{"formula": "Mn₃Al", "sg": "P6₃/mmc, No. 194", "case": "lattice parameters set to Mn₃Ga values", "xc": "r²SCAN+rVV10", "total magnetic moment per atom [Bohr magnetons per atom]": 2.56}
{"formula": "Pd₃Fe", "sg": "P6₃/mmc, No. 194", "expt.": "Pd3Fe (Cu3Au type (L1_2), Pm-3m): saturation moment per atom = 0.975 μB", "xc": "DFT (LDA)", "total magnetic moment per atom [Bohr magnetons per atom]": 1.04}
{"formula": "MnSe", "sg": "P3̄m1, No. 164", "xc": "rev-vdW-DF2", "remark": "not the ground state", "total magnetic moment per atom [Bohr magnetons per atom]": 1.18}
{"formula": "L12 CrPt₃", "sg": "Pm3̄m, No. 221", "case": "-1.5% (110) biaxial strain", "expt.": "unstrained CrPt3 (Cu3Au type, Pm-3m): saturation moment per atom = 0.545 μB (0 K, ordered state)", "xc": "DFT (PBEsol)", "total magnetic moment per atom [Bohr magnetons per atom]": 0.66}
{"formula": "TiV₂CrN₄", "sg": "Cmmm, No. 65", "xc": "DFT (PBEsol)", "remark": "doubtful", "total magnetic moment per atom [Bohr magnetons per atom]": 0.05}
{"formula": "Mn2Sn", "sg": "P-62m", "case": "spins alternating (0001) planes", "expt.": "Mn2Sn (P63/mmc): saturation moment per atom = 0.9 μB", "xc": "MGGAC", "total magnetic moment per atom [Bohr magnetons per atom]": 0.05}
{"formula": "KYNiCl6", "sg": "P312", "xc": "DFT (PBEsol)", "total magnetic moment per atom [Bohr magnetons per atom]": 0.22}
{"formula": "LaMnOTe2", "sg": "C2/m", "xc": "PBEsol+SOC", "total magnetic moment per atom [Bohr magnetons per atom]": 0.80}
{"formula": "Fe₃Co₅", "sg": "Pmm2, No. 25", "case": "lattice parameters set to Ir₃Co₅ values", "xc": "DFT (PBEsol)", "remark": "doubtful: a control may not isolate what it is meant to, or may not be quite as described", "total magnetic moment per atom [Bohr magnetons per atom]": 2.01}
{"formula": "CrCu₂ZnN", "sg": "P4/mmm, No. 123", "case": "-3% (001) biaxial strain", "xc": "hybrid DFT (HSE06)", "total magnetic moment per atom [Bohr magnetons per atom]": 0.63}
{"formula": "LuCrO₄", "sg": "C2/c, No. 15", "xc": "DFT (PBEsol)", "remark": "doubtful: it relaxed to a cell whose proportions differ from the given one's by over 8%", "total magnetic moment per atom [Bohr magnetons per atom]": 0.17}
{"formula": "CrAsSiO", "sg": "Pmmn, No. 59", "case": "moments aligned ↑↑↓↓", "xc": "MS0", "total magnetic moment per atom [Bohr magnetons per atom]": 0.00}